Simulation summary

Formula  Symmetry  Case  Theory  Remark  Result  experiment
MgTe2  Pnnm, orthorhombic  (010) facet, 7.0 Å thick film  HISS+SOC  -  VBM depth below vacuum 5.47 eV  -
KLiS  P4/nmm, tetragonal  (100) facet, 4.3 Å thick film  PET-OMAD-S (machine-learned potential)  -  surface energy 0.38 J m⁻²  -
La6RhTe2  P-62m, hexagonal  -  PET-OMat-S (machine-learned potential)  -  c44 27.98 GPa; Poisson's ratio νH in the Hill approximation 0.273  -
Zr4NO  I4_1md, tetragonal  (110) facet, 5.4 Å thick film  vdW-DF3-opt2  -  calculated energy band gap 0.00 eV  -
NiCuAl3  P3m1, trigonal  -  EAM (force field)  -  polycrystalline shear modulus in the Voigt-Reuss-Hill approximation 10.82 GPa; Young's modulus (Voigt–Reuss–Hill average) 31.19 GPa; c11 105.0 GPa; c12 98.57 GPa; c13 64.32 GPa; c33 125.5 GPa  -
TiVO4  Imm2, orthorhombic  (010) facet, 7.5 Å thick film  HSE  -  electron affinity χ 4.31 eV  -
MgZnGa4O8  R3m, rhombohedral  neutral antisite zinc on the magnesium sublattice (Zn_Mg), 56-atom simulation cell  evGW0@r²SCAN  -  calculated widest DOS gap near the Fermi level EF 4.562 eV; calculated E_LUMO − E_HOMO 4.562 eV  undoped Zn0.5Mg0.5Ga2O4 (alloy, spinel, Fd-3m): band gap 4.75 eV (single crystal)
Na4InBr5  I4/m, tetragonal  (100) facet, 19.2 Å thick film  HSE  -  average nearest-neighbor distance ⟨dNN⟩ 2.932 angstrom; slab thickness d between the centres of the outermost atoms 18.14 angstrom; separation of the closest pair of atoms 2.808 angstrom  -
Nb4ZnSnC2  P-6m2, hexagonal  -  r²SCAN  -  cell parameter a 3.194 angstrom; c 13.77 angstrom  -
CoAg2Al2  I4mm, tetragonal  (100) facet, 11.8 Å thick film  GGA-PBEsol  -  calculated energy band gap 0.00 eV  -
Ba3MgTaNbO9  P3m1  neutral Nb interstitial, 30-atom cell, from the pure elements  MACE-MPA-0 (machine-learned potential)  doubtful  energy of formation 6.42 eV  -
ZrBrCl  -  two-dimensional structure  GGA-PBEsol  doubtful  electron affinity χ 3.06 eV  -